Calculated properties

Formula  Symmetry  System  measured  Functional  Remark  Result
ordered Ta0.5Nb0.5C  No. 187  Hf atom occupying a Nb lattice site, dopant: Hf, 25%  -  DFT-PBE  -  density of states within about 0.4 eV of the Fermi level 0.722 states/eV per atom
AuCuSn2  No. 164  (11-20) surface plane, 4.2 Å slab  -  PBEsol+D3  -  computed band gap 0.00 eV
PbGe11  No. 156  -  -  DFT (r2SCAN)  doubtful  density of states within about 0.4 eV of the Fermi level 0.084 states/eV per atom
Nb2W3C2N3  No. 156  -  -  DFT-PBE  -  density of states within about 0.4 eV of the Fermi level 0.287 states/eV per atom
ordered Ba0.25Sr0.75  No. 225  neutral Ba-on-Sr antisite (next to 4 Ba and 4 Sr), 32 atoms per supercell  -  DFT-PBEsol  -  density of states within about 0.4 eV of the Fermi level 1.362 states/eV per atom
NbMoS4  No. 160  neutral S self-interstitial, 24 atoms per supercell  -  PBE+D3(BJ)  -  largest shift of a host atom 1.020 Å
BN  -  (10-10) film, about 9 Å thick, with In for the outermost B  -  PBE0@PBE  doubtful: the step to a band edge, which was taken from another method's bands, may not hold here  electron affinity 4.29 eV
ordered Sc0.5Ga0.5N  No. 156  (11-20) surface plane, 8.4 Å slab  -  hybrid DFT (HSE06)  -  computed band gap 2.84 eV
niobium subcarbide  No. 164  (11-20) surface plane, 12.5 Å slab  -  PET-OMat-S (machine-learned potential)  -  surface energy 2.88 J/m²
Pd3PtSe4S4  P-1  -  -  DFT-PBEsol  -  formation energy -0.29 eV per atom
TaNbAs2  Imm2  Zr substituting for Nb, 20% Zr  -  WC  -  computed gap between filled and empty levels 0.000 eV
ordered Ga0.2Al0.8N  No. 160  Ge atom occupying a Ga lattice site, 1 out of 4  -  DFT-PBEsol  -  substitution energy 2.15 eV
boron phosphide  No. 187  neutral O interstitial, 36-site supercell, μ_P at the P-rich limit  -  SevenNet-l3i5 (machine-learned potential)  doubtful: it includes the strain energy of another functional's geometry  formation energy -1.91 eV
ordered Al0.5In0.25Ga0.25Te0.75Se0.25  No. 71  -  -  DFT-PBEsol  -  density of states within about 0.4 eV of the Fermi level 0.375 states/eV per atom
CuFe  R-3m  (11-20) surface, 8.7 Å film  -  DFT-PBEsol  -  mean distance to the nearest neighbour 2.423 Å; distance between the film's outermost nuclei 7.361 Å; shortest distance between two atoms 2.372 Å
Bi3SbS2Te4  No. 8  two-dimensional crystal, N = 2 layers  -  rVV10  -  computed band gap 0.48 eV
Ni3Sn2Sb2  No. 12  (001) surface plane, 15.1 Å slab  -  DFT-PBEsol  -  work function 4.22 eV
TiReFeCo  P4mm  (110) surface, 8.3 Å film  -  DFT (LDA)  -  mean distance to the nearest neighbour 2.325 Å; distance between the film's outermost nuclei 6.651 Å; shortest distance between two atoms 2.296 Å
ordered Cs0.5Rb0.5F  No. 166  -  -  DFT (r2SCAN)  -  computed band gap 6.03 eV
C54 titanium disilicide  -  (001) surface plane, 8.4 Å slab  -  DFT (LDA)  -  density of states within about 0.2 eV of the Fermi level 0.719 states/eV per atom
ordered Hf0.75Zr0.25N  No. 44  -  -  DFT (r2SCAN)  -  density of states within about 0.2 eV of the Fermi level 0.225 states/eV per atom
orthorhombic magnesium silicon nitride  No. 33  (100) surface plane, 13.3 Å slab  -  PBE0@PBE  -  electron affinity 1.89 eV
strontium hydride bromide  No. 129  (100) surface plane, 6.3 Å slab  -  DFT (r2SCAN)  -  surface energy 0.56 J/m²
Pb6SeTe5  No. 2  As atom occupying a Te lattice site (site 2 of 3), 1 out of 10  -  DFT-PBEsol  doubtful: it includes the strain energy of another functional's geometry  substitution energy 1.14 eV
3R-molybdenum(IV) sulfide  No. 160  two-dimensional crystal, N = 4 layers  MoS2 (P63/mmc): electron affinity = 4 eV  DFT (LDA)  doubtful  electron affinity 4.46 eV
ordered In0.25Ga0.25Al0.5N  No. 8  -  -  DFT (r2SCAN)  -  computed widest gap near the Fermi level 2.175 eV; computed gap between filled and empty levels 2.175 eV
CrGaO3  No. 161  -  -  DFT-PBEsol  -  largest spin moment on one atom 2.388 μB
ThRhAl  No. 189  -  -  DFT (LDA)  -  density of states within about 0.4 eV of the Fermi level 0.668 states/eV per atom
ZrVSi  P4/nmm  (100) surface, 7.4 Å film  -  DFT-PBE  -  surface energy 2.46 J/m²
Sc3AlIn2N6  No. 157  neutral Al-on-In antisite, 36-atom supercell, referenced to the pure elements  -  DFT-PBEsol  -  formation energy -2.41 eV
CoAgCu2  No. 187  -  -  DFT-PBEsol  -  density of states within about 0.2 eV of the Fermi level 0.695 states/eV per atom; mean Fermi velocity 4.337 10⁵ m/s; spin polarisation near the Fermi level -50.96 %; shear modulus (Hill average) 53.65 GPa; Young's modulus (Hill average) 144.8 GPa; elastic constant C11 245.8 GPa
6R-lead diiodide  No. 166  two-dimensional crystal, N = 2 layers  -  PBE+D3(BJ)  -  mean distance to the nearest neighbour 3.240 Å; height between the outermost atoms 10.88 Å; mean spacing of the layers 7.082 Å